Computed values

## reaction of S(O)2(OH)(OOH) with Ge(OH)3(SiH3) in water to give H2SO4 and Ge(OH)3(OSiH3), undissociated solutes at 1 mol L⁻¹ in pure water, no explicit solvent molecules
ωB97M-V/SMD//B3LYP-D4 results
remark: checked against only a few measurements
Gibbs energy of reaction at 25 °C: -467.0 kJ/mol
electronic energy of reaction: -469.7 kJ/mol

## H3PO4(aq) + Al(OH)2(AsH2)(H2O)(aq) → P(O)(OH)2(OAl(OH)2(H2O))(aq) + AsH3(aq), undissociated solutes at 1 mol L⁻¹ in pure water, no explicit solvent molecules
ωB97M-V/SMD//B3LYP-D4 results
remark: checked against only a few measurements
Gibbs energy of reaction at 25 °C: -123.5 kJ/mol
electronic energy of reaction: -130.4 kJ/mol

## formation of InF2(OOH)(H2O) and In(OH)2(NH2)(H2O) from H2O2 and In(OH)2(NHInF2(H2O))(H2O) in aqueous solution, undissociated solutes at 1 mol L⁻¹ in pure water, no explicit solvent molecules
ωB97M-V/C-PCM//B3LYP-D4 results
remark: checked against only a few measurements
Gibbs energy of reaction at 25 °C: 30.2 kJ/mol

## solution reaction HF + Hf(OH)3(OHfF2(OH)) → HfF3(OH) + Hf(OH)4 (solvent: water), undissociated solutes at 1 mol L⁻¹ in pure water, no explicit solvent molecules
PBE0-D3(BJ)/SMD//B3LYP-D4 results
remark: checked against only a few measurements; the continuum hydrates HF too weakly
Gibbs energy of reaction at 25 °C: -39.4 kJ/mol

## the aqueous reaction H2O + Al(NH2)2(NH3)(NHAl(NH2)2(NH3)) → Al(OH)(NH2)2(NH3) + Al(NH2)3(NH3), undissociated molecules at 1 mol/L in pure water, no explicit solvent
ωB97M-V/SMD//B3LYP-D4 results
remark: checked against only a few measurements
Gibbs energy of reaction at 25 °C: -51.1 kJ/mol
electronic energy of reaction: -23.9 kJ/mol

## reaction of HF with AlCl2(NH2)(H2O) in water to give NH3 and AlFCl2(H2O), undissociated solutes at 1 mol L⁻¹ in pure water, no explicit solvent molecules
PBE0-D3(BJ)/SMD//B3LYP-D4 results
remark: checked against only a few measurements; the continuum hydrates HF too weakly
Gibbs energy of reaction at 25 °C: -12.4 kJ/mol

## reaction of SiF3(NHCH3) with HF in water to give CH3(NH2) and SiF4, undissociated solutes at 1 mol L⁻¹ in pure water, no explicit solvent molecules
DLPNO-CCSD(T)/CBS//B3LYP-D4 plus ωB97M-V/SMD solvation results
remark: checked against only a few measurements; the continuum hydrates HF too weakly
Gibbs energy of reaction at 25 °C: -54.4 kJ/mol

## forward reaction of the aqueous equilibrium S(O)2(OH)(OOH) + [SiH2(OH)(BH3)]⁻ ⇌ H2SO4 + [SiH2(OH)(OBH3)]⁻, undissociated solutes at 1 mol L⁻¹ in pure water, no explicit solvent molecules
LC-ωPBE-D3(BJ)/SMD//B3LYP-D4 results
remark: checked against only a few measurements
Gibbs energy of reaction at 25 °C: -494.6 kJ/mol

## forward reaction of the aqueous equilibrium NH2OH + [SiH2(OH)(BH3)]⁻ ⇌ SiH2(OH)(ONH2) + [BH4]⁻, undissociated solutes at 1 mol L⁻¹ in pure water, no explicit solvent molecules
LC-ωPBE-D3(BJ)/SMD//B3LYP-D4 results
remark: checked against only a few measurements; continuum solvation is poor at so high a charge
Gibbs energy of reaction at 25 °C: -80.6 kJ/mol

## aqueous-phase reaction between SiF3(CH2SiH3) and H3PO4 giving SiF3(OP(O)(OH)2) and SiH3(CH3), undissociated solutes at 1 mol L⁻¹ in pure water, no explicit solvent molecules
ωB97M-V/C-PCM//B3LYP-D4 results
remark: checked against only a few measurements
Gibbs energy of reaction at 25 °C: -63.7 kJ/mol

## the aqueous reaction H3PO4 + W(O)2(OH)(NHW(O)2(OH)) → W(O)2(OH)(OP(O)(OH)2) + W(O)2(OH)(NH2), undissociated molecules at 1 mol/L in pure water, no explicit solvent
ωB97M-V/C-PCM//B3LYP-D4 results
remark: checked against only a few measurements
Gibbs energy of reaction at 25 °C: -30.3 kJ/mol

## reaction of CH3C(O)OOH with Ge(GeH3)(OGeH3)3 in water to give CH3COOH and Ge(OGeH3)4, undissociated solutes at 1 mol L⁻¹ in pure water, no explicit solvent molecules
LC-ωPBE-D3(BJ)/SMD//B3LYP-D4 results
remark: checked against only a few measurements
Gibbs energy of reaction at 25 °C: -372.6 kJ/mol

## reaction of H2O with Cd(OH)(SeH)(H2O)2 in water to give Cd(OH)2(H2O)2 and SeH2, undissociated solutes at 1 mol L⁻¹ in pure water, no explicit solvent molecules
DLPNO-CCSD(T)/CBS//B3LYP-D4 plus ωB97M-V/SMD solvation results
remark: checked against only a few measurements
Gibbs energy of reaction at 25 °C: 86.3 kJ/mol

## formation of Sc(OH)2(NH2)(H2O) and ScCl3(H2O) from HCl and Sc(OH)2(NHScCl2(H2O))(H2O) in aqueous solution, undissociated solutes at 1 mol L⁻¹ in pure water, no explicit solvent molecules
DLPNO-CCSD(T)/CBS//B3LYP-D4 plus ωB97M-V/SMD solvation results
remark: checked against only a few measurements
Gibbs energy of reaction at 25 °C: -90.7 kJ/mol

## aqueous reaction Cl2 + Si2H6 → SiH3Cl + SiH3Cl, undissociated solutes at 1 mol L⁻¹ in pure water, no explicit solvent molecules
DLPNO-CCSD(T)/CBS//B3LYP-D4 plus ωB97M-V/SMD solvation results
remark: checked against only a few measurements
Gibbs energy of reaction at 25 °C: -359.1 kJ/mol